Calculated properties

Task: estimate the r2SCAN+rVV10 result for La3MgN (Pmmm).
Answer: mean atomic volume 27.7 Å3/atom

Q: What does r2SCAN give for PdAuGa3 (Immm)?
A: The mean atomic volume is 17.0 Å3/atom.

Task: estimate the r2SCAN+U result for Am5V2O12 (C2/m).
Answer: mean atomic volume 13.7 Å3/atom

Task: estimate the r2SCAN result for Sc2Zr3NbN6 (C2/m).
Answer: mean atomic volume 11.6 Å3/atom